Computed values

PET-OMAD-S (machine-learned potential) run on Pd6BiSb3Se4 (space group Cm, No. 8) finished: compression modulus = 70 GPa
PET-OMat-S+D3(BJ) (machine-learned potential) run on Rb2Au2I3Cl3 (space group P1, No. 1) finished: compression modulus = 11 GPa
DFT-PBE run on Sn3Si5 (space group Pm, No. 6) finished: compression modulus = 62 GPa
DFT-PBE run on InAl3O6 (space group R3, No. 146) finished: compression modulus = 200 GPa
SevenNet-l3i5 (machine-learned potential) run on Be4La2YScO10 (space group P1, No. 1) finished: compression modulus = 84 GPa
MACE-MPA-0 (machine-learned potential) run on LaY7O8H8 (space group P4mm, No. 99) finished: compression modulus = 113 GPa
DFT-PBEsol run on Al2PAs (space group Cm) finished: compression modulus = 79 GPa
PET-OMat-S (machine-learned potential) run on ScAlCl6 (space group R-3, No. 148) finished: compression modulus = 26 GPa
MACE-MPA-0 (machine-learned potential) run on Cu5Al (space group P2/m, No. 10) finished: compression modulus = 128 GPa
GFN1-xTB (tight binding) run on In3AlGa2N6 (space group Cm, No. 8) finished: compression modulus = 87 GPa
DFT-PBE run on MgTiB4 (space group Immm) finished: compression modulus = 197 GPa
MACE-MPA-0 (machine-learned potential) run on BaSrCd2As4O14 (space group P1, No. 1) finished: compression modulus = 58 GPa
MACE-MPA-0 (machine-learned potential) run on KNaTaNbO6 (space group Pmmm, No. 47) finished: compression modulus = 174 GPa
MACE-MPA-0 (machine-learned potential) run on BaCa2PbO (space group P4/mmm, No. 123) finished: compression modulus = 44 GPa
PET-OMat-S (machine-learned potential) run on InP finished: compression modulus = 58 GPa [experiment: bulk modulus 72.3 GPa (zincblende)]
PET-MAD-S 1.6 (machine-learned potential) run on CdHgZn2S4 (space group Cm, No. 8) finished: compression modulus = 64 GPa
DFT-PBEsol run on GaAl3As2P2 (space group Pm, No. 6) finished: compression modulus = 78 GPa
DFT-PBEsol run on ZrTiGe2O8 (space group Immm) finished: compression modulus = 220 GPa
optB88-vdW run on Y4SbAsS3 (space group P-6m2) (remark: doubtful: differences from other cells or methods may come from unequal k-meshes, smearings or other settings) finished: compression modulus = 65 GPa
PET-OMat-S+D3(BJ) (machine-learned potential) run on MgCd4S4Te (space group I-4m2, No. 119) finished: compression modulus = 54 GPa
PET-OMAD-S (machine-learned potential) run on Ta3NbV2N6 (space group P3, No. 143) finished: compression modulus = 296 GPa
DFT (LDA) run on Ga3Te4 (space group Fd-3m, No. 227) finished: compression modulus = 52 GPa
PET-OMat-S+D3(BJ) (machine-learned potential) run on Bi4AsTe4Br (space group C2/m, No. 12) finished: compression modulus = 41 GPa
MACE-MPA-0 (machine-learned potential) run on NdMn6Si6 (space group P6/mmm) finished: compression modulus = 125 GPa
PET-OMat-S (machine-learned potential) run on Nb4ZnAg2Al6Si3 (space group Pmm2, No. 25) finished: compression modulus = 128 GPa
DFT-PBEsol run on MoWSi4 (space group Cmmm, No. 65) finished: compression modulus = 226 GPa
PET-OMat-S (machine-learned potential) run on HfTiB2 (space group Pmn21, No. 31) finished: compression modulus = 188 GPa
PET-OMat-S (machine-learned potential) run on HfZr3Al4N8 (space group P-3m1, No. 164) finished: compression modulus = 227 GPa
DFT-PBEsol run on Sr2HfZrO6 (space group P4/mmm) finished: compression modulus = 170 GPa
optB88-vdW run on TaSnS4 (space group P2/m, No. 10) finished: compression modulus = 38 GPa
SevenNet-l3i5 (machine-learned potential) run on CsRbS3 (space group Cmc21, No. 36) finished: compression modulus = 11 GPa
PET-OMAD-S (machine-learned potential) run on InGa4AlN6 (space group P3, No. 143) finished: compression modulus = 173 GPa